Crystal; Case; Method; Remark; Adsorption energy E_ads (negative = bound) [eV]
adsorbed Mo(CO)6 on the Si-terminated tetragonal-phase MoSi2(112) slab with a preadsorbed N(CH3)2 coverage of 3.6 nm⁻²; 1.65 nm² of surface per periodic cell; optB88-vdW//rev-vdW-DF2; the same calculation in rev-vdW-DF2 missed its lab check on clean surfaces; -0.60
CH3CH(CH3)OH on Ru(0001) + 3.1 Me-amd/nm² precoverage; 1.59 nm² cell, Me-amd: N,N'-dimethylacetamidinate; RPBE//rev-vdW-DF2; the same calculation in rev-vdW-DF2 missed its lab check on clean surfaces; 0.22